Calculated properties

DFT (r2SCAN) run on LuSc(BO3)2 (R-3), neutral O vacancy finished: change of the net moment by a vacancy = 0.00 μB
DFT (r2SCAN) run on CdSnS2 (No. 62), point defect V_Cd^{0} finished: change of the net moment by a vacancy = 0.00 μB
DFT (r2SCAN) run on LaAg3Al4O12 (Im-3), neutral O vacancy finished: change of the net moment by a vacancy = 0.00 μB
DFT (r2SCAN) run on MgSnI4 (No. 11), point defect V_Sn^{0} finished: change of the net moment by a vacancy = 0.00 μB
r2SCAN+rVV10 run on BiScS3 (No. 70), point defect V_Bi^{0} finished: change of the net moment by a vacancy = 0.00 μB
r2SCAN+rVV10 run on SrPbS2 (No. 123), point defect V_Pb^{0} finished: change of the net moment by a vacancy = 0.00 μB
DFT (r2SCAN) run on BiHfTaO6 (P312), neutral O vacancy finished: change of the net moment by a vacancy = 0.00 μB
DFT (r2SCAN) run on La2AuSi2 (No. 12), point defect V_La^{0} finished: change of the net moment by a vacancy = 1.37 μB
DFT (r2SCAN) run on Ac3AsS3 (No. 161), point defect V_S^{0} finished: change of the net moment by a vacancy = 0.00 μB
DFT (r2SCAN) run on Gd2V2O2Se3 (No. 156), point defect v_V^{0} finished: change of the net moment by a vacancy = 1.82 μB
DFT (r2SCAN) run on NiTi17N18 (No. 123), point defect V_N^{0} finished: change of the net moment by a vacancy = 0.00 μB
DFT (r2SCAN) run on La7Cu6RhO21 (No. 148), point defect V_Cu^{0} finished: change of the net moment by a vacancy = 1 μB
DFT (r2SCAN) run on Mg9Ge2S8 (No. 160), point defect V_S^{0} finished: change of the net moment by a vacancy = 0.00 μB
r2SCAN+rVV10 run on In2TeSe4 (I4/m), neutral Te vacancy finished: change of the net moment by a vacancy = 0.00 μB
DFT (r2SCAN) run on Mn2In2Ti4N5 (P-3m1), neutral In vacancy finished: change of the net moment by a vacancy = 0.89 μB
hybrid DFT (HSE06) run on TiGe3O8 (P3121), neutral O vacancy finished: change of the net moment by a vacancy = 0.00 μB
DFT (r2SCAN) run on 2H-molybdenum diselenide, point defect V_Se^{0} finished: change of the net moment by a vacancy = 0.00 μB
DFT (PBEsol) run on TiPt5Si (No. 123), point defect V_Pt^{0} finished: change of the net moment by a vacancy = 0.00 μB
DFT (r2SCAN) run on K12BaY13SbS25 (No. 1), point defect V_S^{0} finished: change of the net moment by a vacancy = 0.00 μB
DFT (r2SCAN) run on KYPd6Se8 (No. 200), point defect V_Se^{0} finished: change of the net moment by a vacancy = 0.00 μB
r2SCAN+rVV10 run on ordered Mg0.75Hg0.25Se (No. 215), point defect V_Se^{0} finished: change of the net moment by a vacancy = 0.00 μB
DFT (PBEsol) run on MgIrCu (Imma), neutral Mg vacancy finished: change of the net moment by a vacancy = 0.00 μB
DFT (r2SCAN) run on Mg30Pt17Zn2 (No. 115), point defect V_Pt^{0} finished: change of the net moment by a vacancy = 0.00 μB
DFT (r2SCAN) run on Ba4Ir3Si20 (No. 223), point defect V_Ba^{0} finished: change of the net moment by a vacancy = 0.00 μB
DFT (r2SCAN) run on orthorhombic zinc silicon nitride (No. 33), point defect V_N^{0} finished: change of the net moment by a vacancy = 1 μB
r2SCAN+U run on K2MgNiSi2O7 (No. 149), point defect V_O^{0} finished: change of the net moment by a vacancy = 0.00 μB
DFT (r2SCAN) run on ScVO3 (No. 148), point defect v_Sc^{0} finished: change of the net moment by a vacancy = -3 μB
DFT (r2SCAN) run on VCoPt2 (No. 139), point defect v_Co^{0} finished: change of the net moment by a vacancy = 2.77 μB
DFT (r2SCAN) run on Ca2RuO4 (Pbca), neutral O vacancy finished: change of the net moment by a vacancy = 0.00 μB
DFT (r2SCAN) run on Li5GaGe2O8 (No. 4), point defect V_Ga^{0} finished: change of the net moment by a vacancy = 1 μB
r2SCAN+U run on Co3Al2Si3O12 (Ia-3d), neutral O vacancy finished: change of the net moment by a vacancy = 0.00 μB
DFT (r2SCAN) run on Fe3Al2Si4 (No. 63), point defect V_Fe^{0} finished: change of the net moment by a vacancy = 0.00 μB